DFT results

Formula, Case, Method, Remark, Lowest of the three vibrational frequencies of F (host atoms fixed) [cm⁻¹], "F vibrational frequency (second highest of three modes, frozen lattice) [cm⁻¹]", Frozen-host frequency of the hardest of the three vibrational modes of the fluorine atom [cm⁻¹]
interstitial F impurity in the subsurface of Mo(321) (stepped), "the most weakly bound atom of an adsorbed layer of 10.8 F atoms/nm² (6 per cell), with the others left on the surface, most stable site up to 2.15 Å deep", rev-vdW-DF2, -, 290, 337, 468
subsurface F_i in PtSi(011) (Si termination), "axes b < a < c, the most weakly bound atom of an adsorbed layer of 10.1 F atoms/nm² (8 per cell), with the others left on the surface, most stable site up to 2.37 Å deep", rev-vdW-DF2, "the layer reconstructs the surface, and other reconstructions may be lower; metastable, as a structure with a displaced host atom lies lower", 160, 235, 457
interstitial F in the subsurface of Al/Ni-terminated NiAl(110), "the most weakly bound atom of an adsorbed layer of 5.7 F atoms/nm² (4 per cell), with the others left on the surface, most stable site up to 2.15 Å deep", rev-vdW-DF2, -, 163, 299, 416